{"formula": "Ba4NiSbO8", "sg": "Cmmm", "xc": "HSE06", "theoretical electronic band gap [eV]": 1.61}
{"formula": "Au6In2Bi", "sg": "C2/m", "xc": "r²SCAN+SOC", "average DOS within approximately ±0.2 eV of the Fermi level [states/eV per atom]": 0.322}
{"formula": "CoInSn", "sg": "F-43m", "xc": "LDA", "average DOS within approximately ±0.2 eV of the Fermi level [states/eV per atom]": 0.702, "average electron speed at the Fermi level [10⁵ m/s]": 5.895}
{"formula": "La2TiZnAs2O2", "sg": "P-4m2", "case": "on the lattice of La2TiZnSb2O2", "xc": "PBEsol+U", "average DOS within approximately ±0.2 eV of the Fermi level [states/eV per atom]": 0.559}